With PBEsol, we obtain for tetragonal CoZnTe<sub>2</sub> [P-4m2] a max. atomic spin moment m<sub>s</sub> of 1.587 Bohr magnetons. Calculations on monoclinic Cs<sub>2</sub>Fe<sub>2</sub>Cl<sub>3</sub>I<sub>3</sub> [Cm] with HSEsol yield a max. atomic spin moment m<sub>s</sub> of 3.641 Bohr magnetons. With PBE+U, we obtain for NaNiOF2 [P-1] a max. atomic spin moment m<sub>s</sub> of 2.140 Bohr magnetons. Calculations on Na4Li2VO5 [Cmcm] with r2SCAN yield a max. atomic spin moment m<sub>s</sub> of 0.980 Bohr magnetons. With PBE+U, we obtain for rhombohedral CaFe<sub>2</sub>TiO<sub>6</sub> [R3] a max. atomic spin moment m<sub>s</sub> of 4.103 Bohr magnetons. Calculations on tetragonal La<sub>2</sub>CoSnO<sub>6</sub> [P4/mmm] (at 9 GPa) with PBEsol (remark: doubtful) yield a max. atomic spin moment m<sub>s</sub> of 0.504 Bohr magnetons. With r2SCAN, we obtain for tetragonal SrMn<sub>2</sub>B<sub>2</sub>O<sub>6</sub> [I-42m] a max. atomic spin moment m<sub>s</sub> of 4.500 Bohr magnetons. With LDA, we obtain for monoclinic Cd<sub>2</sub>Mn<sub>3</sub>O<sub>8</sub> [C2/m] (-3% (010) biaxial strain) a max. atomic spin moment m<sub>s</sub> of 2.652 Bohr magnetons and an average of the two in-plane principal stresses (tension taken as positive) of -9.632 GPa.